Computed values

compound	case	method	remark	mean phonon-defect scattering rate τ⁻¹ at 2 THz from the mass perturbation VM alone [ns⁻¹]	mean phonon-defect scattering rate τ⁻¹ at 3 THz from the mass perturbation VM alone [ns⁻¹]	mean phonon-defect scattering rate τ⁻¹ at 4 THz from the mass perturbation VM alone [ns⁻¹]	mean phonon-defect scattering rate τ⁻¹ at 6 THz from the mass perturbation VM alone [ns⁻¹]	mean phonon-defect scattering rate τ⁻¹ at 8 THz from the mass perturbation VM alone [ns⁻¹]	mean phonon-defect scattering rate τ⁻¹ at 12 THz from the mass perturbation VM alone [ns⁻¹]
3C-SiC	substitutional Ru on the Si site (RuSi), with 1 × 10²⁰ cm⁻³ of charge-neutral defects	r2SCAN + T-matrix and Boltzmann transport	this method missed its lab check	0.55	4.0	24	350	92	57